First-principles data

## SiSe2F5 (C2/m)
r2SCAN+rVV10 results
single-crystal elastic constant C44: 18.7 GPa
single-crystal elastic constant C55: 15.6 GPa
single-crystal elastic constant C66: 34.0 GPa
single-crystal elastic constant C15: 0.2 GPa
single-crystal elastic constant C25: 2.8 GPa
single-crystal elastic constant C35: -4.1 GPa

## stillwellite-type LaSiBO5 (P31)
r2SCAN results
single-crystal elastic constant C15: -2.6 GPa

## distrontium cerium oxide (Sr2CeO4) (Pbam)
r2SCAN results
single-crystal elastic constant C11: 198 GPa
single-crystal elastic constant C12: 66.6 GPa
single-crystal elastic constant C13: 60.0 GPa
single-crystal elastic constant C22: 128 GPa
single-crystal elastic constant C23: 79.8 GPa
single-crystal elastic constant C33: 211 GPa

## magnesium rhodium boride (Mg2Rh5B3) (P4/mbm)
r2SCAN results
single-crystal elastic constant C11: 312 GPa
single-crystal elastic constant C12: 240 GPa
single-crystal elastic constant C13: 118 GPa
single-crystal elastic constant C33: 462 GPa
single-crystal elastic constant C66: 116 GPa

## Mg-Ag-Zn compound Mg2Ag2Zn3 (C2/m)
r2SCAN results
single-crystal elastic constant C46: 7.6 GPa

## yttrium platinum germanide (Y3Pt4Ge6) (P21/m)
r2SCAN results
single-crystal elastic constant C44: 33.4 GPa
single-crystal elastic constant C55: 45.3 GPa
single-crystal elastic constant C66: 48.5 GPa
single-crystal elastic constant C15: -0.7 GPa
single-crystal elastic constant C25: 0.2 GPa
single-crystal elastic constant C35: 0.3 GPa

## Ba3Bi(BO3)3 (R-3)
r2SCAN results
single-crystal elastic constant C11: 106 GPa
single-crystal elastic constant C12: 45.5 GPa
single-crystal elastic constant C13: 57.4 GPa
single-crystal elastic constant C33: 153 GPa
single-crystal elastic constant C44: 41.2 GPa
single-crystal elastic constant C14: -3.8 GPa

## Ti5O8 (P1)
r2SCAN+U results
single-crystal elastic constant C44: 72.6 GPa
single-crystal elastic constant C55: 83.9 GPa
single-crystal elastic constant C66: 76.4 GPa
single-crystal elastic constant C14: -2.1 GPa
single-crystal elastic constant C15: -7.6 GPa
single-crystal elastic constant C16: -11.6 GPa

## Zr-Rh-Al compound Zr2Rh2Al (Immm)
r2SCAN results
single-crystal elastic constant C11: 217 GPa
single-crystal elastic constant C12: 110 GPa
single-crystal elastic constant C13: 162 GPa
single-crystal elastic constant C22: 321 GPa
single-crystal elastic constant C23: 83.1 GPa
single-crystal elastic constant C33: 217 GPa

## Ni8Pt2Si (C2/m)
r2SCAN results
single-crystal elastic constant C44: 111 GPa
single-crystal elastic constant C55: 57.1 GPa
single-crystal elastic constant C66: 116 GPa
single-crystal elastic constant C15: -28.4 GPa
single-crystal elastic constant C25: -2.4 GPa
single-crystal elastic constant C35: 27.1 GPa

## SrCa3Ir (C2/m)
r2SCAN results
single-crystal elastic constant C46: -1.5 GPa

## Mg-Pt-Au compound Mg2PtAu6 (C2/m)
r2SCAN results
single-crystal elastic constant C46: 2.4 GPa